Computed values

| compound | case | theory | remark | result |
|---|---|---|---|---|
| amorphous Si3N4 surface with 4.3 F/nm² and 4.3 NH/nm² | etch step (*N)2(*NH)SiF + H2O(g) → (*N)2SiF(OH)···*NH2 (H2O adding across the Si-N back bond (to *NH)), Si site, starting neighbours F 1.59 Å, N 1.69 Å, N 1.80 Å, N 1.84 Å, 1.16 nm² surface cell | r²SCAN+rVV10 | one patch of a glass that a learned potential made; one site of one small amorphous model; the surface is metastable, as it has a lower form | Si-O distance at the transition state (a bond that the reaction forms) 1.86 Å; N-H distance at the transition state (a bond that the reaction forms) 1.30 Å; scissile O–H bond length in the transition structure 1.22 angstrom; lower bound on the imaginary frequency of the transition state 1245 1/cm |
| silicon-doped Hf0.75Zr0.25O2 in the polar Pca2_1 phase, Si on 6.25% of cation sites | σ = 0, single SQS configuration, Hf23Zr7Si2O64 | r²SCAN+rVV10 | - | effective coordination number of Si 5.3; average bond distance of Si to its bonded neighbors 1.796 angstrom; effective coordination number of Hf 6.3; average bond distance of Hf to its bonded neighbors 2.113 angstrom; effective coordination number of Zr 6.6; average bond distance of Zr to its bonded neighbors 2.137 angstrom |
| GaAs(110) with 1 ML of OH on Ga and 1 ML of H on As (1 ML = one per top-layer atom of that element) | surface O atom (bonded to H and Ga, and to Al of the adsorbate; level with the adsorbate-free surface's top heavy atom) beside the adsorbed product of the step O-H* + AlMe3 → O-AlMe2* + CH4, adsorption density 0.74 nm⁻² | HSE06 ΔSCF on r²SCAN+rVV10 geometries | its lab check passed, but had no case like this; the surface is metastable, as it has a lower form; the product may have lower forms | BE(O 1s) relative to E_vac of the surface prior to adsorption (single-line experimental calibration) 537.07 eV |
| missing O atom near the interface of amorphous La2O3 with amorphous HfO2 | distance to interface 2 = 2.2 Å, in a-HfO2, Hf coordination number 4 | HSE06 | one site in one model; a metastable level; the glass itself may hold the carrier; the defect moves or rebonds away from this site; not converged with the cell's size; a lower structure may be missing; this method missed its lab check; includes rebonding | Franck–Condon (vertical) transition level from charge +1 to +2, above Ev of a-La2O3 1.86 eV; ΔQ between the relaxed geometries of charge states +2 and +1 22.4 amu^½ Å |